Calculated properties

SiC (silicon carbide) (F$\bar{4}$3m), substitutional S on the C site at the Si-core 90° Shockley partial, Burgers vector 1/6⟨112⟩, line along ⟨110⟩, glide plane (111), core structure: glide set, with the double-period reconstruction, one defect per 12.3 Å of line / dielectric-dependent r2SCAN hybrid on r2SCAN geometries (remark: the same calculation in r2SCAN missed its lab check in Si) / binding energy to the dislocation in charge state +2 (positive = attractive): 1.28 eV
Si (silicon) (Fd$\bar{3}$m), La_i at the undissociated 60° dislocation core, Burgers vector 1/2⟨110⟩, line along ⟨110⟩, glide plane (111), core structure: glide set, with a 5/7 ring and its core atoms paired along the line, one defect per 15.4 Å of line / DFT-r2SCAN (remark: this method missed its lab check) / dislocation binding energy for a Fermi level 0.21 eV above the valence band maximum, positive if attractive: 4.23 eV / dislocation binding energy for a Fermi level 0.34 eV above the valence band maximum, positive if attractive: 4.23 eV
InP (indium(III) phosphide) (F$\bar{4}$3m), interstitial Cu at the perfect screw dislocation, Burgers vector 1/2⟨110⟩, line along ⟨110⟩, core structure: glide set, reconstructed with a double period, one defect per 16.7 Å of line / HSE06 on r2SCAN geometries (remark: the same calculation in r2SCAN missed its lab check in Si; the core shifts or is rebuilt, so it depends on the defects' spacing) / dislocation binding energy for a Fermi level 0.55 eV above the valence band maximum, positive if attractive: 0.87 eV / dislocation binding energy for a Fermi level 1.25 eV above the valence band maximum, positive if attractive: 1.21 eV
BN (boron nitride) (F$\bar{4}$3m), N vacancy at the undissociated screw dislocation, Burgers vector 1/2⟨110⟩, line along ⟨110⟩, lowest core structure found, one defect per 10.2 Å of line / HSE06 on r2SCAN geometries (remark: the same calculation in r2SCAN missed its lab check in Si) / dislocation binding energy for a Fermi level 1.71 eV above the valence band maximum, positive if attractive: 2.08 eV / dislocation binding energy for a Fermi level 4.51 eV above the valence band maximum, positive if attractive: 4.23 eV
GaSb (gallium antimonide) (F$\bar{4}$3m), Te_Sb at the Sb core of the 90° Shockley partial dislocation, Burgers vector 1/6⟨112⟩, line along ⟨110⟩, glide plane (111), core structure: glide set, with the double-period reconstruction, one defect per 17.3 Å of line / DFT-r2SCAN (remark: this method missed its lab check in Si; includes the potential of a charged line, which depends on the cell) / dislocation binding energy with the Fermi level at the middle of the band gap, positive if attractive, defect charge +1 in the bulk and -1 at the dislocation core: 0.63 eV
ZnS (zinc sulphide) (F$\bar{4}$3m), S_Zn at the perfect screw dislocation, Burgers vector 1/2⟨110⟩, line along ⟨110⟩, core structure: shuffle set, in the middle of a six-membered ring, one defect per 15.2 Å of line / HSE06 on r2SCAN geometries (remark: the same calculation in r2SCAN missed its lab check in Si; the core shifts or is rebuilt, so it depends on the defects' spacing) / dislocation binding energy with the Fermi level at the middle of the band gap, positive if attractive, defect charge 0 in the bulk and -2 at the dislocation core: 2.13 eV / binding energy to the dislocation in charge state +1 (positive = attractive): 1.79 eV / binding energy to the dislocation in charge state 0 (positive = attractive): 1.95 eV / binding energy to the dislocation in charge state -2 (positive = attractive): 2.97 eV
Ta (tantalum metal) (Im$\bar{3}$m), Co solute substituting for Ta at the 71° mixed dislocation with Burgers vector 1/2⟨111⟩, Burgers vector 1/2⟨111⟩, line along ⟨111⟩, glide plane (110), one defect per 8.5 Å of line / r2SCAN on PBEsol geometries (remark: this method missed its lab check) / binding energy to the dislocation (positive = attractive): 0.91 eV
CdTe (cadmium telluride) (F$\bar{4}$3m), Na interstitial at the Te-core 30° Shockley partial dislocation, Burgers vector 1/6⟨112⟩, line along ⟨110⟩, glide plane (111), lowest core structure found, one defect per 18.5 Å of line / HSE06 on r2SCAN geometries (remark: the same calculation in r2SCAN missed its lab check in Si; includes the potential of a charged line, which depends on the cell) / binding energy to the dislocation in charge state +1 (positive = attractive): 0.83 eV
GaN (gallium(III) nitride) (P6$_{3}$mc), Cu interstitial at a threading edge dislocation, Burgers vector 1/3⟨11-20⟩, line along [0001], glide plane (1-100), core structure: 8 ring, one defect per 10.4 Å of line / dielectric-dependent r2SCAN hybrid on r2SCAN geometries (remark: the same calculation in r2SCAN missed its lab check in Si; the clean core has a lower form, which was corrected for; the core shifts or is rebuilt, so it depends on the defects' spacing) / binding energy to the dislocation in charge state +1 (positive = attractive): 4.38 eV
AlAs (aluminum arsenide) (F$\bar{4}$3m), Mg_Al at the Al core of the 30° Shockley partial dislocation, Burgers vector 1/6⟨112⟩, line along ⟨110⟩, glide plane (111), core structure: glide set, with its core atoms paired along the line, one defect per 16.1 Å of line / HSE06 on r2SCAN geometries (remark: the same calculation in r2SCAN missed its lab check in Si; includes the potential of a charged line, which depends on the cell) / dislocation binding energy for a Fermi level 0.86 eV above the valence band maximum, positive if attractive: 1.04 eV / dislocation binding energy for a Fermi level 1.83 eV above the valence band maximum, positive if attractive: 0.16 eV
GaAs (F-43m), Cr on Ga's site at the As core of the Lomer edge dislocation, Burgers vector 1/2⟨110⟩, line along ⟨110⟩, glide plane (001), core structure: 5/7 ring, one defect per 16.0 Å of line / HSE06 on r2SCAN geometries (remark: the same calculation in r2SCAN missed its lab check in Si; may be much too strong, as the cell's other dislocations add to the shear; includes the potential of a charged line, which depends on the cell; the crystal between the cell's cores is strongly sheared) / dislocation binding energy for a Fermi level 0.28 eV above the valence band maximum, positive if attractive: 0.92 eV / dislocation binding energy for a Fermi level 0.69 eV above the valence band maximum, positive if attractive: 1.26 eV
Ge (germanium) (Fd$\bar{3}$m), Ag replacing Ge at the 90° Lomer dislocation, Burgers vector 1/2⟨110⟩, line along ⟨110⟩, glide plane (001), core structure: 5/7 ring, one defect per 16.1 Å of line / dielectric-dependent r2SCAN hybrid on r2SCAN geometries (remark: the same calculation in r2SCAN missed its lab check in Si; may be much too strong, as the cell's other dislocations add to the shear; an electronic state is unsure; the crystal between the cell's cores is strongly sheared) / dislocation binding energy (positive = attractive), E$_{F}$ at 12% of the gap above the VBM, charge -1 at the core and +1 in the bulk: 1.00 eV
Pt (platinum) (Fm$\bar{3}$m), substitutional W on the Pt site at the 1/2⟨110⟩ 60° dislocation, Burgers vector 1/2⟨110⟩, line along ⟨110⟩, glide plane (111), one defect per 8.3 Å of line / DFT-PBEsol (remark: the same calculation in r2SCAN missed its lab check in other metals; only the best place tried, as it's hardly bound or is repelled) / binding energy to the dislocation (positive = attractive): 0.01 eV
GaP (F-43m), Si on P's site at the P core of the Lomer edge dislocation, Burgers vector 1/2⟨110⟩, line along ⟨110⟩, glide plane (001), core structure: 5/7 ring, one defect per 15.4 Å of line / HSE06 on r2SCAN geometries (remark: the same calculation in r2SCAN missed its lab check in Si; includes the potential of a charged line, which depends on the cell; the crystal between the cell's cores is strongly sheared) / dislocation binding energy for a Fermi level 0.37 eV above the valence band maximum, positive if attractive: 1.01 eV / dislocation binding energy for a Fermi level 1.59 eV above the valence band maximum, positive if attractive: 1.01 eV
ZnO (P63mc), interstitial Cu at the threading screw (c-type) dislocation, Burgers vector [0001], line along [0001], lowest core structure found, one defect per 10.4 Å of line / HSE06 on r2SCAN geometries (remark: the same calculation in r2SCAN missed its lab check in Si) / binding energy to the dislocation in charge state +1 (positive = attractive): 2.66 eV